Calculated properties

| Formula | Space group | Method | Result |
|---|---|---|---|
| Rb$_2$CuHgCl$_5$ | Cmc2$_1$ | r2SCAN+rVV10 | n(Cl 3p) per atom summed over filled states 5.7; occupied Cl 3p band centre relative to the VBM -3.74 eV |
| Y$_3$Co$_2$Si$_7$ | Cmmm | r²SCAN | n(Y 4d) per atom summed over filled states 2.4; occupied Y 4d band centre relative to E$_F$ -3.14 eV; n(Co 3d) per atom summed over filled states 8.1; occupied Co 3d band centre relative to E$_F$ -2.29 eV; n(Si 3p) per atom summed over filled states 2.7; occupied Si 3p band centre relative to E$_F$ -3.67 eV |
| Hf3Ru3Ge2Si | P-62m | r²SCAN | n(Ge 4p) per atom summed over filled states 3.1; occupied Ge 4p band centre relative to E$_F$ -3.83 eV; n(Si 3p) per atom summed over filled states 2.7; occupied Si 3p band centre relative to E$_F$ -4.50 eV |
| HfTiNb$_{14}$ | Cmmm | r²SCAN | n(Hf 5d) per atom summed over filled states 3.0; occupied Hf 5d band centre relative to E$_F$ -1.59 eV; n(Ti 3d) per atom summed over filled states 2.7; occupied Ti 3d band centre relative to E$_F$ -1.17 eV; n(Nb 4d) per atom summed over filled states 4.3; occupied Nb 4d band centre relative to E$_F$ -1.63 eV |
| Ho$_3$Si$_3$O$_{10}$F | P2$_1$/c | r²SCAN | n(F 2p) per atom summed over filled states 5.5; occupied F 2p band centre relative to the VBM -3.76 eV |
| C$_{16}$H$_{16}$BLiO$_{20}$ | I$\bar{4}$ | r2SCAN+rVV10 | n(H 1s) per atom summed over filled states 0.7; occupied H 1s band centre relative to the VBM -4.61 eV; n(B 2p) per atom summed over filled states 1.1; occupied B 2p band centre relative to the VBM -7.36 eV; n(C 2p) per atom summed over filled states 2.3; occupied C 2p band centre relative to the VBM -5.39 eV |
| C$_9$H$_9$BrO | P2$_1$/c | r2SCAN+rVV10 | n(C 2p) per atom summed over filled states 2.8; occupied C 2p band centre relative to the VBM -4.33 eV; n(H 1s) per atom summed over filled states 0.6; occupied H 1s band centre relative to the VBM -5.27 eV; n(O 2p) per atom summed over filled states 4.7; occupied O 2p band centre relative to the VBM -3.88 eV |
| YPtGa5 | P4/mmm | r²SCAN | n(Y 4d) per atom summed over filled states 2.4; occupied Y 4d band centre relative to E$_F$ -3.22 eV; n(Pt 5d) per atom summed over filled states 8.9; occupied Pt 5d band centre relative to E$_F$ -4.68 eV; n(Ga 4s) per atom summed over filled states 1.1; occupied Ga 4s band centre relative to E$_F$ -6.73 eV |
| Ba8IrO2 | C2/m | r2SCAN+rVV10 | n(Ba 5p) per atom summed over filled states 5.9; occupied Ba 5p band centre relative to E$_F$ -14.17 eV; n(Ir 5d) per atom summed over filled states 8.9; occupied Ir 5d band centre relative to E$_F$ -1.96 eV; n(O 2p) per atom summed over filled states 5.3; occupied O 2p band centre relative to E$_F$ -3.84 eV |
| ScFe$_2$NiC | P4/mmm | r²SCAN | n(C 2p) per atom summed over filled states 3.6; occupied C 2p band centre relative to E$_F$ -5.14 eV |
| GeTeSe | P1 | r2SCAN+rVV10 | n(Ge 4s) per atom summed over filled states 1.4; occupied Ge 4s band centre relative to the VBM -9.80 eV; n(Ge 4p) per atom summed over filled states 2.4; n(Te 5s) per atom summed over filled states 1.8; occupied Te 5s band centre relative to the VBM -11.11 eV; n(Te 5p) per atom summed over filled states 4.1 |
| SmNiIn | P$\bar{6}$2m | r²SCAN | n(Sm 5d) per atom summed over filled states 2.3; occupied Sm 5d band centre relative to E$_F$ -2.06 eV; n(Ni 3d) per atom summed over filled states 8.9; occupied Ni 3d band centre relative to E$_F$ -1.61 eV; n(In 5s) per atom summed over filled states 1.1; occupied In 5s band centre relative to E$_F$ -5.81 eV |
| LaMgGeSi | I4$_1$/amd | r²SCAN | n(Ge 4p) per atom summed over filled states 3.4; occupied Ge 4p band centre relative to E$_F$ -2.79 eV; n(Si 3p) per atom summed over filled states 2.7; occupied Si 3p band centre relative to E$_F$ -3.74 eV |
| MgCo$_8$ | I4/mmm | r²SCAN | n(Co 3d) per atom summed over filled states 7.8; occupied Co 3d band centre relative to E$_F$ -2.75 eV |
| CaVP2O7 | P-1 | r2SCAN+U | n(V 3d) per atom summed over filled states 3.4; occupied V 3d band centre relative to the VBM -0.67 eV; n(P 3p) per atom summed over filled states 1.0; occupied P 3p band centre relative to the VBM -7.73 eV; n(O 2p) per atom summed over filled states 4.9; occupied O 2p band centre relative to the VBM -5.58 eV |
| Cu$_2$AuPS$_4$ | I$\bar{4}$2m | r²SCAN | n(Cu 3d) per atom summed over filled states 9.8; occupied Cu 3d band centre relative to the VBM -2.02 eV; n(Au 5d) per atom summed over filled states 9.7; occupied Au 5d band centre relative to the VBM -3.55 eV; n(P 3p) per atom summed over filled states 2.8; n(S 3p) per atom summed over filled states 4.6 |
| NbMo$_2$ | I4/mmm | r²SCAN | n(Nb 4d) per atom summed over filled states 4.1; occupied Nb 4d band centre relative to E$_F$ -2.38 eV; n(Mo 4d) per atom summed over filled states 5.2; occupied Mo 4d band centre relative to E$_F$ -2.47 eV |
| Zn$_3$Mn$_3$(AsO$_4$)$_4$ | P2$_1$/c | r2SCAN+U | n(As 4p) per atom summed over filled states 1.2; occupied As 4p band centre relative to the VBM -5.86 eV; n(O 2p) per atom summed over filled states 5.1; occupied O 2p band centre relative to the VBM -3.73 eV |
| Mg$_2$RhSn$_2$ | C2/m | r²SCAN | n(Rh 4d) per atom summed over filled states 8.7; occupied Rh 4d band centre relative to E$_F$ -2.50 eV; n(Sn 5s) per atom summed over filled states 1.6; occupied Sn 5s band centre relative to E$_F$ -7.61 eV; n(Sn 5p) per atom summed over filled states 3.2; occupied Sn 5p band centre relative to E$_F$ -3.00 eV |
| ScZn2Si | P4/mmm | r²SCAN | n(Sc 3d) per atom summed over filled states 2.4; occupied Sc 3d band centre relative to E$_F$ -2.23 eV; n(Zn 3d) per atom summed over filled states 10; occupied Zn 3d band centre relative to E$_F$ -7.67 eV; n(Si 3p) per atom summed over filled states 3.5; occupied Si 3p band centre relative to E$_F$ -3.33 eV |
| Bi$_2$Se$_3$ | P2$_1$/m | r2SCAN+rVV10 | n(Bi 6s) per atom summed over filled states 2.0; occupied Bi 6s band centre relative to the VBM -10.30 eV; n(Bi 6p) per atom summed over filled states 2.3; n(Se 4p) per atom summed over filled states 4.5; occupied Se 4p band centre relative to the VBM -2.20 eV |
| KAg$_2$InCl$_6$ | R3 | r2SCAN+rVV10 | n(In 5p) per atom summed over filled states 1.4; n(Cl 3p) per atom summed over filled states 5.5; occupied Cl 3p band centre relative to the VBM -2.84 eV |
| CsCrH$_4$ | C2/m | r²SCAN | n(Cs 5p) per atom summed over filled states 6.0; occupied Cs 5p band centre relative to the VBM -8.96 eV; n(Cr 3d) per atom summed over filled states 4.9; occupied Cr 3d band centre relative to the VBM -2.14 eV; n(H 1s) per atom summed over filled states 1.3; occupied H 1s band centre relative to the VBM -3.49 eV |
| Sr$_2$Sn$_2$Bi | Cmmm | r2SCAN+rVV10 | n(Sn 5s) per atom summed over filled states 1.5; occupied Sn 5s band centre relative to E$_F$ -7.47 eV; n(Sn 5p) per atom summed over filled states 3.2; occupied Sn 5p band centre relative to E$_F$ -2.45 eV; n(Bi 6s) per atom summed over filled states 1.9; occupied Bi 6s band centre relative to E$_F$ -10.71 eV |